Relaxed structures from a DFT study of these cases:
- a 2-atom Fe cluster on bare AlN(10-10)
- a single Fe adatom on bare AlN(10-10)
- a 3-atom Fe cluster on bare AlN(10-10)
- a 4-atom Fe cluster on bare AlN(10-10)
- a 5-atom Fe cluster on bare AlN(10-10)
- a 6-atom Fe cluster on bare AlN(10-10)

They can include metastable forms and reference structures, such as a clean host or a free molecule. Learned potentials proposed many of the starting structures, and made any amorphous part.

A slab (Al48Fe3N48, net moment 10 μB), relaxed in r2SCAN+rVV10 with the first 48 atoms held:
99
Lattice="10.556 0 0 -4.6852 8.7729 0 0 0 27.4" pbc="T T F"
N 8.3 0.931 2
N 0.482 2.393 2
N 3.22 3.856 2
N 5.958 5.318 2
N -1.861 6.78 2
N 0.877 8.242 2
Al 1.306 0.851 2.201
Al 4.044 2.313 2.201
Al 6.782 3.775 2.201
Al -1.037 5.237 2.201
Al 1.701 6.699 2.201
Al 4.439 8.161 2.201
Al 6.656 0.716 2.763
N 3.024 0.928 2.84
Al -1.162 2.178 2.763
N 5.762 2.39 2.84
Al 1.576 3.64 2.763
N -2.057 3.853 2.84
Al 4.313 5.102 2.763
N 0.681 5.315 2.84
Al -3.505 6.564 2.763
N 3.419 6.777 2.84
Al -0.767 8.026 2.763
N -4.399 8.239 2.84
N 6.92 0.221 4.64
N -0.898 1.683 4.64
N 1.84 3.146 4.64
N 4.577 4.608 4.64
N -3.241 6.07 4.64
N -0.503 7.532 4.64
Al -0.01 0.019 4.68
Al 2.728 1.482 4.68
Al 5.466 2.944 4.68
Al -2.352 4.406 4.68
Al 0.386 5.868 4.68
Al 3.124 7.33 4.68
Al 5.277 0.003 5.512
N 1.644 0.218 5.535
Al 8.015 1.465 5.512
N 4.381 1.681 5.535
Al 0.197 2.927 5.512
N 7.119 3.143 5.535
Al 2.935 4.389 5.512
N -0.699 4.605 5.535
Al 5.672 5.852 5.512
N 2.039 6.067 5.535
Al -2.146 7.314 5.512
N 4.776 7.529 5.535
Al 1.36 0.741 7.33
N 8.296 0.958 7.341
Al 4.104 2.206 7.331
N 0.471 2.412 7.314
Al 6.843 3.66 7.346
N 3.211 3.875 7.314
Al -0.98 5.119 7.344
N 5.937 5.336 7.34
Al 1.768 6.586 7.344
N -1.878 6.795 7.319
Al 4.5 8.047 7.347
N 0.874 8.265 7.318
Al 6.641 0.74 8.197
N 3.018 0.938 8.195
Al -1.161 2.227 8.212
N 5.742 2.408 8.224
Al 1.548 3.691 8.175
N 8.48 3.878 8.224
Al 4.272 5.129 8.213
N 0.664 5.348 8.193
Al -3.517 6.59 8.196
N 3.409 6.808 8.224
Al -0.775 8.042 8.169
N -4.403 8.265 8.225
N 1.849 3.127 9.937
N 6.93 0.193 10.046
Al 2.725 1.487 9.973
N -3.224 6.045 10.044
N -0.483 7.497 9.972
N -0.862 1.675 10.055
Al 5.513 2.946 10.056
Al -2.316 4.359 10.104
N 4.564 4.574 10.055
Al 0.42 5.806 10.065
Al 3.142 7.274 10.104
Al 5.834 8.754 10.058
Al 7.971 1.573 10.671
Al 5.607 5.949 10.671
N 1.666 0.172 10.812
N 4.407 1.638 10.808
N -0.682 4.589 10.844
N 2.043 6.043 10.845
Al -2.124 7.338 10.759
Al 0.56 8.772 10.763
Al 0.21 3.025 10.868
N 7.128 3.113 10.874
Al 2.847 4.431 10.871
N 4.797 7.505 10.874
Fe 1.948 0.576 12.633
Fe 3.923 1.637 12.63
Fe 1.952 2.929 12.943

A slab (Al48Fe3N48, net moment 10 μB), relaxed in r2SCAN+rVV10 with the first 48 atoms held:
99
Lattice="10.556 0 0 -4.6852 8.7729 0 0 0 27.4" pbc="T T F"
N 8.3 0.931 2
N 0.482 2.393 2
N 3.22 3.856 2
N 5.958 5.318 2
N -1.861 6.78 2
N 0.877 8.242 2
Al 1.306 0.851 2.201
Al 4.044 2.313 2.201
Al 6.782 3.775 2.201
Al -1.037 5.237 2.201
Al 1.701 6.699 2.201
Al 4.439 8.161 2.201
Al 6.656 0.716 2.763
N 3.024 0.928 2.84
Al -1.162 2.178 2.763
N 5.762 2.39 2.84
Al 1.576 3.64 2.763
N -2.057 3.853 2.84
Al 4.313 5.102 2.763
N 0.681 5.315 2.84
Al -3.505 6.564 2.763
N 3.419 6.777 2.84
Al -0.767 8.026 2.763
N -4.399 8.239 2.84
N 6.92 0.221 4.64
N -0.898 1.683 4.64
N 1.84 3.146 4.64
N 4.577 4.608 4.64
N -3.241 6.07 4.64
N -0.503 7.532 4.64
Al -0.01 0.019 4.68
Al 2.728 1.482 4.68
Al 5.466 2.944 4.68
Al -2.352 4.406 4.68
Al 0.386 5.868 4.68
Al 3.124 7.33 4.68
Al 5.277 0.003 5.512
N 1.644 0.218 5.535
Al 8.015 1.465 5.512
N 4.381 1.681 5.535
Al 0.197 2.927 5.512
N 7.119 3.143 5.535
Al 2.935 4.389 5.512
N -0.699 4.605 5.535
Al 5.672 5.852 5.512
N 2.039 6.067 5.535
Al -2.146 7.314 5.512
N 4.776 7.529 5.535
N 8.299 0.954 7.322
Al 4.095 2.198 7.342
N 0.479 2.42 7.342
Al 6.848 3.669 7.342
N 3.201 3.869 7.305
N 5.956 5.341 7.305
Al 1.748 6.579 7.326
N -1.881 6.797 7.342
Al 4.513 8.055 7.326
N 0.859 8.255 7.322
Al 1.363 0.731 7.363
Al -0.969 5.123 7.363
Al 6.631 0.762 8.145
N 3.006 0.954 8.238
Al -1.174 2.216 8.192
N 5.752 2.409 8.187
Al 1.582 3.68 8.22
N -2.068 3.881 8.238
Al 4.301 5.125 8.153
Al 7.014 6.581 8.22
N 3.406 6.8 8.154
Al -0.792 8.058 8.192
N 0.684 5.349 8.253
N 6.126 8.256 8.253
N 4.596 4.572 9.89
Al 3.129 7.32 9.921
N 6.927 0.208 9.977
N 9.67 1.647 10.046
Al 5.476 2.924 10.039
N -0.48 7.502 10.046
Al 2.732 1.46 10.12
N 1.866 3.153 10.065
Al -2.336 4.391 10.119
Al 0.438 5.831 10.133
N 7.295 6.052 10.065
Al 5.863 8.728 10.133
Al 5.216 0.135 10.649
Al 7.94 1.589 10.649
Al 0.146 3.04 10.683
Al -2.211 7.419 10.683
N 1.642 0.192 10.881
N 4.397 1.679 10.857
N 7.111 3.128 10.856
Al 3.002 4.431 10.869
N -0.676 4.591 10.88
Al 5.601 5.818 10.868
N 2.127 6.097 10.899
N 4.703 7.472 10.899
Fe 3.558 6.515 12.317
Fe 4.614 4.541 12.915
Fe 3.807 6.059 14.556

A slab (Al48Fe3N48, net moment 10 μB), relaxed in PBEsol with the first 48 atoms held:
99
Lattice="10.556 0 0 -4.6852 8.7729 0 0 0 27.4" pbc="T T F"
N 8.3 0.931 2
N 0.482 2.393 2
N 3.22 3.856 2
N 5.958 5.318 2
N -1.861 6.78 2
N 0.877 8.242 2
Al 1.306 0.851 2.201
Al 4.044 2.313 2.201
Al 6.782 3.775 2.201
Al -1.037 5.237 2.201
Al 1.701 6.699 2.201
Al 4.439 8.161 2.201
Al 6.656 0.716 2.763
N 3.024 0.928 2.84
Al -1.162 2.178 2.763
N 5.762 2.39 2.84
Al 1.576 3.64 2.763
N -2.057 3.853 2.84
Al 4.313 5.102 2.763
N 0.681 5.315 2.84
Al -3.505 6.564 2.763
N 3.419 6.777 2.84
Al -0.767 8.026 2.763
N -4.399 8.239 2.84
N 6.92 0.221 4.64
N -0.898 1.683 4.64
N 1.84 3.146 4.64
N 4.577 4.608 4.64
N -3.241 6.07 4.64
N -0.503 7.532 4.64
Al -0.01 0.019 4.68
Al 2.728 1.482 4.68
Al 5.466 2.944 4.68
Al -2.352 4.406 4.68
Al 0.386 5.868 4.68
Al 3.124 7.33 4.68
Al 5.277 0.003 5.512
N 1.644 0.218 5.535
Al 8.015 1.465 5.512
N 4.381 1.681 5.535
Al 0.197 2.927 5.512
N 7.119 3.143 5.535
Al 2.935 4.389 5.512
N -0.699 4.605 5.535
Al 5.672 5.852 5.512
N 2.039 6.067 5.535
Al -2.146 7.314 5.512
N 4.776 7.529 5.535
Al 1.368 0.74 7.349
N 8.285 0.949 7.314
N 0.476 2.416 7.314
Al 6.836 3.657 7.336
N 3.2 3.874 7.347
Al -0.969 5.126 7.336
N 5.941 5.332 7.325
N -1.864 6.802 7.325
Al 4.496 8.049 7.35
N 0.872 8.269 7.347
Al 4.105 2.196 7.354
Al 1.764 6.583 7.354
Al 6.668 0.747 8.234
N 3.008 0.962 8.243
Al -1.172 2.197 8.181
N 5.757 2.415 8.238
Al 1.542 3.647 8.234
N -2.067 3.873 8.201
Al 4.291 5.143 8.203
N 0.663 5.332 8.238
Al -3.527 6.606 8.174
N 3.4 6.809 8.243
Al -0.788 8.067 8.203
N -4.411 8.261 8.211
N -0.881 1.652 9.936
Al -2.335 4.374 9.995
N 4.592 4.579 10.049
N -3.223 6.036 9.987
N -0.487 7.504 10.049
N 6.965 0.224 10.089
Al 2.739 1.442 10.128
Al 5.446 2.888 10.072
N 1.812 3.11 10.089
Al 0.443 5.854 10.072
Al 3.15 7.299 10.128
Al -4.675 8.756 10.081
Al 5.234 0.117 10.691
Al 2.864 4.488 10.691
Al 5.638 5.954 10.727
Al -2.211 7.399 10.727
N 7.126 3.112 10.84
N -0.677 4.582 10.84
N 1.647 0.187 10.885
Al 8.108 1.482 10.93
N 4.391 1.661 10.91
Al 0.131 2.859 10.93
N 2.049 6.048 10.91
N 4.8 7.509 10.885
Fe 7.453 3.433 12.64
Fe -1.126 4.488 12.64
Fe -1.206 2.26 13.131

A slab (Al48Fe3N48, net moment 10 μB), relaxed in rev-vdW-DF2 with the first 48 atoms held:
99
Lattice="10.556 0 0 -4.6852 8.7729 0 0 0 27.4" pbc="T T F"
N 8.3 0.931 2
N 0.482 2.393 2
N 3.22 3.856 2
N 5.958 5.318 2
N -1.861 6.78 2
N 0.877 8.242 2
Al 1.306 0.851 2.201
Al 4.044 2.313 2.201
Al 6.782 3.775 2.201
Al -1.037 5.237 2.201
Al 1.701 6.699 2.201
Al 4.439 8.161 2.201
Al 6.656 0.716 2.763
N 3.024 0.928 2.84
Al -1.162 2.178 2.763
N 5.762 2.39 2.84
Al 1.576 3.64 2.763
N -2.057 3.853 2.84
Al 4.313 5.102 2.763
N 0.681 5.315 2.84
Al -3.505 6.564 2.763
N 3.419 6.777 2.84
Al -0.767 8.026 2.763
N -4.399 8.239 2.84
N 6.92 0.221 4.64
N -0.898 1.683 4.64
N 1.84 3.146 4.64
N 4.577 4.608 4.64
N -3.241 6.07 4.64
N -0.503 7.532 4.64
Al -0.01 0.019 4.68
Al 2.728 1.482 4.68
Al 5.466 2.944 4.68
Al -2.352 4.406 4.68
Al 0.386 5.868 4.68
Al 3.124 7.33 4.68
Al 5.277 0.003 5.512
N 1.644 0.218 5.535
Al 8.015 1.465 5.512
N 4.381 1.681 5.535
Al 0.197 2.927 5.512
N 7.119 3.143 5.535
Al 2.935 4.389 5.512
N -0.699 4.605 5.535
Al 5.672 5.852 5.512
N 2.039 6.067 5.535
Al -2.146 7.314 5.512
N 4.776 7.529 5.535
N 8.285 0.949 7.321
N 0.476 2.416 7.321
Al 6.835 3.657 7.342
Al -0.969 5.127 7.342
N 5.94 5.334 7.332
N -1.864 6.803 7.332
Al 1.369 0.739 7.355
Al 4.105 2.197 7.361
N 3.199 3.877 7.352
Al 1.763 6.585 7.36
Al 4.496 8.047 7.356
N 0.871 8.271 7.352
Al 6.667 0.747 8.245
Al -1.172 2.197 8.194
Al 1.543 3.649 8.244
N -2.068 3.874 8.209
Al 4.291 5.143 8.216
Al -3.527 6.606 8.189
Al -0.788 8.068 8.216
N -4.412 8.263 8.223
N 3.008 0.964 8.256
N 5.757 2.416 8.251
N 0.663 5.333 8.251
N 3.398 6.81 8.256
N -0.884 1.656 9.957
Al -2.334 4.372 10.008
N -3.222 6.035 10.01
N 6.962 0.225 10.105
Al 2.738 1.444 10.148
Al 5.452 2.89 10.094
N 1.813 3.112 10.105
N 4.592 4.579 10.066
Al 0.438 5.85 10.094
Al 3.149 7.301 10.148
N -0.487 7.504 10.066
Al -4.677 8.758 10.097
Al 5.235 0.111 10.729
Al 2.868 4.484 10.729
Al 5.639 5.949 10.761
Al -2.208 7.396 10.761
N 1.647 0.185 10.901
N 4.393 1.661 10.928
N 7.133 3.115 10.868
N -0.684 4.578 10.868
N 2.049 6.046 10.928
N 4.802 7.508 10.901
Al 8.104 1.482 10.952
Al 0.133 2.863 10.952
Fe 7.437 3.446 12.699
Fe -1.129 4.509 12.699
Fe -1.193 2.236 13.17

A slab (Al48Fe3N48, net moment 10 μB), relaxed in PBEsol with the first 48 atoms held:
99
Lattice="10.556 0 0 -4.6852 8.7729 0 0 0 27.4" pbc="T T F"
N 8.3 0.931 2
N 0.482 2.393 2
N 3.22 3.856 2
N 5.958 5.318 2
N -1.861 6.78 2
N 0.877 8.242 2
Al 1.306 0.851 2.201
Al 4.044 2.313 2.201
Al 6.782 3.775 2.201
Al -1.037 5.237 2.201
Al 1.701 6.699 2.201
Al 4.439 8.161 2.201
Al 6.656 0.716 2.763
N 3.024 0.928 2.84
Al -1.162 2.178 2.763
N 5.762 2.39 2.84
Al 1.576 3.64 2.763
N -2.057 3.853 2.84
Al 4.313 5.102 2.763
N 0.681 5.315 2.84
Al -3.505 6.564 2.763
N 3.419 6.777 2.84
Al -0.767 8.026 2.763
N -4.399 8.239 2.84
N 6.92 0.221 4.64
N -0.898 1.683 4.64
N 1.84 3.146 4.64
N 4.577 4.608 4.64
N -3.241 6.07 4.64
N -0.503 7.532 4.64
Al -0.01 0.019 4.68
Al 2.728 1.482 4.68
Al 5.466 2.944 4.68
Al -2.352 4.406 4.68
Al 0.386 5.868 4.68
Al 3.124 7.33 4.68
Al 5.277 0.003 5.512
N 1.644 0.218 5.535
Al 8.015 1.465 5.512
N 4.381 1.681 5.535
Al 0.197 2.927 5.512
N 7.119 3.143 5.535
Al 2.935 4.389 5.512
N -0.699 4.605 5.535
Al 5.672 5.852 5.512
N 2.039 6.067 5.535
Al -2.146 7.314 5.512
N 4.776 7.529 5.535
N 8.3 0.956 7.326
Al 4.096 2.197 7.349
N 0.479 2.421 7.346
Al 6.848 3.667 7.349
N 3.2 3.869 7.309
N 5.957 5.342 7.308
Al 1.748 6.578 7.331
N -1.882 6.797 7.346
Al 4.513 8.056 7.332
N 0.857 8.256 7.326
Al 1.363 0.728 7.37
Al -0.967 5.122 7.37
Al 6.631 0.761 8.156
Al -1.173 2.214 8.205
N 5.751 2.41 8.203
Al 1.584 3.678 8.233
Al 4.301 5.125 8.159
Al 7.015 6.579 8.233
N 3.406 6.801 8.165
Al -0.791 8.055 8.205
N 3.006 0.954 8.252
N -2.068 3.882 8.252
N 0.685 5.35 8.267
N 6.125 8.255 8.267
N 4.596 4.573 9.899
Al 3.13 7.319 9.937
N 6.926 0.209 9.989
Al 2.73 1.456 10.134
N 9.672 1.643 10.059
Al 5.476 2.925 10.062
N 1.868 3.153 10.081
Al -2.332 4.39 10.134
Al 0.444 5.826 10.149
N 7.293 6.05 10.081
N -0.478 7.498 10.059
Al 5.864 8.72 10.149
Al 5.214 0.138 10.662
Al 7.938 1.593 10.662
Al 0.145 3.04 10.698
Al -2.211 7.42 10.698
N 1.639 0.195 10.914
N 4.391 1.685 10.89
N 7.11 3.137 10.89
Al 3.008 4.423 10.893
N -0.677 4.595 10.914
Al 5.604 5.809 10.893
N 2.131 6.096 10.928
N 4.701 7.469 10.928
Fe 3.576 6.482 12.304
Fe 4.603 4.561 12.922
Fe 3.876 5.921 14.518

A slab (Al48Fe3N48, net moment 10 μB), relaxed in rev-vdW-DF2 with the first 48 atoms held:
99
Lattice="10.556 0 0 -4.6852 8.7729 0 0 0 27.4" pbc="T T F"
N 8.3 0.931 2
N 0.482 2.393 2
N 3.22 3.856 2
N 5.958 5.318 2
N -1.861 6.78 2
N 0.877 8.242 2
Al 1.306 0.851 2.201
Al 4.044 2.313 2.201
Al 6.782 3.775 2.201
Al -1.037 5.237 2.201
Al 1.701 6.699 2.201
Al 4.439 8.161 2.201
Al 6.656 0.716 2.763
N 3.024 0.928 2.84
Al -1.162 2.178 2.763
N 5.762 2.39 2.84
Al 1.576 3.64 2.763
N -2.057 3.853 2.84
Al 4.313 5.102 2.763
N 0.681 5.315 2.84
Al -3.505 6.564 2.763
N 3.419 6.777 2.84
Al -0.767 8.026 2.763
N -4.399 8.239 2.84
N 6.92 0.221 4.64
N -0.898 1.683 4.64
N 1.84 3.146 4.64
N 4.577 4.608 4.64
N -3.241 6.07 4.64
N -0.503 7.532 4.64
Al -0.01 0.019 4.68
Al 2.728 1.482 4.68
Al 5.466 2.944 4.68
Al -2.352 4.406 4.68
Al 0.386 5.868 4.68
Al 3.124 7.33 4.68
Al 5.277 0.003 5.512
N 1.644 0.218 5.535
Al 8.015 1.465 5.512
N 4.381 1.681 5.535
Al 0.197 2.927 5.512
N 7.119 3.143 5.535
Al 2.935 4.389 5.512
N -0.699 4.605 5.535
Al 5.672 5.852 5.512
N 2.039 6.067 5.535
Al -2.146 7.314 5.512
N 4.776 7.529 5.535
N 8.299 0.956 7.332
N 3.2 3.87 7.316
N 5.957 5.342 7.316
Al 1.749 6.578 7.338
Al 4.513 8.054 7.338
N 0.857 8.257 7.332
Al 1.363 0.727 7.376
Al 4.096 2.196 7.355
N 0.479 2.419 7.351
Al 6.849 3.667 7.355
Al -0.966 5.121 7.376
N -1.881 6.797 7.351
Al 6.632 0.76 8.169
Al -1.173 2.214 8.217
N 5.751 2.411 8.215
Al 1.582 3.676 8.244
Al 4.303 5.122 8.176
Al 7.017 6.579 8.245
N 3.407 6.8 8.178
Al -0.791 8.055 8.217
N 3.005 0.954 8.263
N -2.068 3.882 8.263
N 0.685 5.35 8.279
N 6.125 8.255 8.279
N 4.595 4.574 9.925
N 6.928 0.207 10.005
Al 3.131 7.316 9.954
N 9.673 1.644 10.077
Al 5.477 2.923 10.078
N 1.87 3.151 10.099
N 7.293 6.048 10.099
N -0.479 7.497 10.077
Al 2.732 1.454 10.153
Al -2.332 4.388 10.153
Al 0.441 5.827 10.167
Al 5.865 8.723 10.167
Al 5.22 0.128 10.7
Al 7.943 1.582 10.7
Al 0.15 3.033 10.738
Al -2.208 7.412 10.738
N 1.642 0.192 10.934
N 4.395 1.679 10.904
N 7.113 3.13 10.904
Al 3.006 4.424 10.92
N -0.676 4.591 10.934
Al 5.604 5.811 10.92
N 2.129 6.093 10.941
N 4.704 7.469 10.941
Fe 3.561 6.511 12.36
Fe 4.593 4.578 12.992
Fe 3.847 5.976 14.599

A slab (Al48Fe4N48, net moment 14 μB), relaxed in r2SCAN+rVV10 with the first 48 atoms held:
100
Lattice="10.556 0 0 -4.6852 8.7729 0 0 0 27.4" pbc="T T F"
N 8.3 0.931 2
N 0.482 2.393 2
N 3.22 3.856 2
N 5.958 5.318 2
N -1.861 6.78 2
N 0.877 8.242 2
Al 1.306 0.851 2.201
Al 4.044 2.313 2.201
Al 6.782 3.775 2.201
Al -1.037 5.237 2.201
Al 1.701 6.699 2.201
Al 4.439 8.161 2.201
Al 6.656 0.716 2.763
N 3.024 0.928 2.84
Al -1.162 2.178 2.763
N 5.762 2.39 2.84
Al 1.576 3.64 2.763
N -2.057 3.853 2.84
Al 4.313 5.102 2.763
N 0.681 5.315 2.84
Al -3.505 6.564 2.763
N 3.419 6.777 2.84
Al -0.767 8.026 2.763
N -4.399 8.239 2.84
N 6.92 0.221 4.64
N -0.898 1.683 4.64
N 1.84 3.146 4.64
N 4.577 4.608 4.64
N -3.241 6.07 4.64
N -0.503 7.532 4.64
Al -0.01 0.019 4.68
Al 2.728 1.482 4.68
Al 5.466 2.944 4.68
Al -2.352 4.406 4.68
Al 0.386 5.868 4.68
Al 3.124 7.33 4.68
Al 5.277 0.003 5.512
N 1.644 0.218 5.535
Al 8.015 1.465 5.512
N 4.381 1.681 5.535
Al 0.197 2.927 5.512
N 7.119 3.143 5.535
Al 2.935 4.389 5.512
N -0.699 4.605 5.535
Al 5.672 5.852 5.512
N 2.039 6.067 5.535
Al -2.146 7.314 5.512
N 4.776 7.529 5.535
N 8.3 0.955 7.31
Al 4.089 2.198 7.325
Al 6.852 3.674 7.325
N 3.202 3.873 7.316
N 5.955 5.342 7.313
Al 1.748 6.585 7.328
Al 4.509 8.059 7.328
N 0.857 8.255 7.31
Al 1.375 0.738 7.361
N 0.467 2.416 7.353
Al -0.984 5.118 7.358
N -1.872 6.806 7.352
N 5.75 2.412 8.147
Al 6.639 0.746 8.157
Al 9.358 2.201 8.225
Al 1.576 3.671 8.221
Al 4.298 5.138 8.163
N 0.669 5.338 8.23
Al 7.025 6.581 8.224
N 3.411 6.793 8.166
Al -0.768 8.071 8.225
N 6.143 8.261 8.234
N 3.023 0.967 8.255
N 8.469 3.873 8.253
N 6.937 0.184 9.9
Al 5.468 2.941 9.911
N 4.587 4.598 9.939
Al 3.135 7.325 9.945
Al 0.04 0.017 10.072
Al 2.785 1.451 10.137
N 9.644 1.658 10.071
N 1.883 3.135 10.08
Al 8.197 4.345 10.136
Al 0.347 5.828 10.062
N 7.302 6.029 10.072
N -0.475 7.534 10.073
Al 0.148 3.025 10.693
Al -2.203 7.409 10.695
N 2.049 6.047 10.781
N 4.785 7.505 10.806
Al 5.349 0.046 10.901
N 1.669 0.198 10.882
Al 7.944 1.423 10.889
N 4.475 1.702 10.886
N 7.056 3.068 10.878
Al 2.979 4.449 10.854
N -0.695 4.571 10.88
Al 5.617 5.831 10.903
Fe 5.899 2.159 12.319
Fe 2.258 6.507 12.596
Fe 4.24 7.544 12.633
Fe 6.99 0.144 13.065

A slab (Al48Fe4N48, net moment 12 μB), relaxed in r2SCAN+rVV10 with the first 48 atoms held:
100
Lattice="10.556 0 0 -4.6852 8.7729 0 0 0 27.4" pbc="T T F"
N 8.3 0.931 2
N 0.482 2.393 2
N 3.22 3.856 2
N 5.958 5.318 2
N -1.861 6.78 2
N 0.877 8.242 2
Al 1.306 0.851 2.201
Al 4.044 2.313 2.201
Al 6.782 3.775 2.201
Al -1.037 5.237 2.201
Al 1.701 6.699 2.201
Al 4.439 8.161 2.201
Al 6.656 0.716 2.763
N 3.024 0.928 2.84
Al -1.162 2.178 2.763
N 5.762 2.39 2.84
Al 1.576 3.64 2.763
N -2.057 3.853 2.84
Al 4.313 5.102 2.763
N 0.681 5.315 2.84
Al -3.505 6.564 2.763
N 3.419 6.777 2.84
Al -0.767 8.026 2.763
N -4.399 8.239 2.84
N 6.92 0.221 4.64
N -0.898 1.683 4.64
N 1.84 3.146 4.64
N 4.577 4.608 4.64
N -3.241 6.07 4.64
N -0.503 7.532 4.64
Al -0.01 0.019 4.68
Al 2.728 1.482 4.68
Al 5.466 2.944 4.68
Al -2.352 4.406 4.68
Al 0.386 5.868 4.68
Al 3.124 7.33 4.68
Al 5.277 0.003 5.512
N 1.644 0.218 5.535
Al 8.015 1.465 5.512
N 4.381 1.681 5.535
Al 0.197 2.927 5.512
N 7.119 3.143 5.535
Al 2.935 4.389 5.512
N -0.699 4.605 5.535
Al 5.672 5.852 5.512
N 2.039 6.067 5.535
Al -2.146 7.314 5.512
N 4.776 7.529 5.535
N 8.307 0.955 7.313
Al 4.085 2.201 7.32
Al 6.851 3.678 7.32
N 3.201 3.873 7.308
N 5.953 5.344 7.308
Al 1.746 6.579 7.33
Al 4.514 8.057 7.33
N 0.854 8.249 7.312
Al 1.377 0.74 7.364
N 0.475 2.422 7.355
Al -0.985 5.117 7.364
N -1.881 6.802 7.356
Al 6.648 0.73 8.144
N 5.762 2.389 8.124
Al 9.367 2.211 8.216
Al 1.587 3.676 8.24
Al 4.29 5.146 8.155
N 0.667 5.338 8.235
Al 7.014 6.575 8.24
N 3.401 6.81 8.172
Al -0.779 8.067 8.216
N -4.411 8.264 8.235
N 3.026 0.97 8.26
N 8.463 3.874 8.26
N 6.929 0.205 9.933
Al 5.484 2.909 9.87
N 4.595 4.575 9.886
Al 3.135 7.309 9.97
Al 0.04 0.01 10.077
N 9.646 1.667 10.069
N 1.89 3.148 10.094
Al 0.366 5.822 10.076
N 7.284 6.03 10.094
N -0.482 7.532 10.069
Al 2.772 1.467 10.151
Al 8.191 4.362 10.15
Al 0.157 3.039 10.698
Al -2.215 7.409 10.697
Al 5.307 0.076 10.826
Al 7.938 1.484 10.82
N 2.054 6.039 10.798
N 4.79 7.501 10.799
N 1.668 0.202 10.885
N 4.474 1.708 10.925
N 7.044 3.082 10.924
Al 3.035 4.426 10.944
N -0.699 4.577 10.885
Al 5.585 5.788 10.943
Fe 5.325 3.205 12.231
Fe 2.317 6.505 12.617
Fe 4.258 7.536 12.619
Fe 4.281 5.16 13.188

A slab (Al48Fe4N48, net moment 12 μB), relaxed in r2SCAN+rVV10 with the first 48 atoms held:
100
Lattice="10.556 0 0 -4.6852 8.7729 0 0 0 27.4" pbc="T T F"
N 8.3 0.931 2
N 0.482 2.393 2
N 3.22 3.856 2
N 5.958 5.318 2
N -1.861 6.78 2
N 0.877 8.242 2
Al 1.306 0.851 2.201
Al 4.044 2.313 2.201
Al 6.782 3.775 2.201
Al -1.037 5.237 2.201
Al 1.701 6.699 2.201
Al 4.439 8.161 2.201
Al 6.656 0.716 2.763
N 3.024 0.928 2.84
Al -1.162 2.178 2.763
N 5.762 2.39 2.84
Al 1.576 3.64 2.763
N -2.057 3.853 2.84
Al 4.313 5.102 2.763
N 0.681 5.315 2.84
Al -3.505 6.564 2.763
N 3.419 6.777 2.84
Al -0.767 8.026 2.763
N -4.399 8.239 2.84
N 6.92 0.221 4.64
N -0.898 1.683 4.64
N 1.84 3.146 4.64
N 4.577 4.608 4.64
N -3.241 6.07 4.64
N -0.503 7.532 4.64
Al -0.01 0.019 4.68
Al 2.728 1.482 4.68
Al 5.466 2.944 4.68
Al -2.352 4.406 4.68
Al 0.386 5.868 4.68
Al 3.124 7.33 4.68
Al 5.277 0.003 5.512
N 1.644 0.218 5.535
Al 8.015 1.465 5.512
N 4.381 1.681 5.535
Al 0.197 2.927 5.512
N 7.119 3.143 5.535
Al 2.935 4.389 5.512
N -0.699 4.605 5.535
Al 5.672 5.852 5.512
N 2.039 6.067 5.535
Al -2.146 7.314 5.512
N 4.776 7.529 5.535
Al 1.367 0.741 7.343
N 8.288 0.951 7.312
Al 4.107 2.197 7.348
N 0.472 2.414 7.311
Al 6.84 3.658 7.337
N 3.201 3.872 7.334
Al -0.971 5.123 7.337
N 5.943 5.332 7.324
Al 1.762 6.583 7.348
N -1.864 6.8 7.324
Al 4.496 8.05 7.343
N 0.874 8.267 7.334
Al 6.663 0.751 8.212
N 3.011 0.955 8.223
Al -1.176 2.204 8.18
N 5.757 2.417 8.227
Al 1.543 3.654 8.211
N -2.07 3.878 8.209
Al 4.287 5.137 8.183
N 0.662 5.333 8.227
Al -3.525 6.601 8.164
N 3.403 6.803 8.223
Al -0.781 8.067 8.183
N -4.408 8.255 8.2
N -0.883 1.655 9.936
N 6.952 0.215 10.047
N 1.827 3.115 10.046
Al -2.334 4.374 10.022
N 4.588 4.579 10.03
N -3.226 6.042 10.004
N -0.485 7.508 10.031
Al 2.744 1.455 10.103
Al 5.462 2.894 10.071
Al 0.429 5.843 10.072
Al 3.137 7.302 10.103
Al -4.682 8.769 10.059
Al 5.236 0.117 10.676
Al 2.864 4.487 10.675
Al 5.611 5.973 10.658
Al -2.212 7.432 10.658
N 1.644 0.2 10.846
N 7.127 3.119 10.842
N -0.683 4.584 10.842
N 4.792 7.518 10.846
Al 8.078 1.477 10.881
N 4.395 1.657 10.87
Al 0.152 2.881 10.882
N 2.051 6.042 10.87
Fe 7.591 3.148 12.696
Fe -0.958 4.213 12.7
Fe -1.037 1.952 13.222
Fe 8.643 3.572 14.723
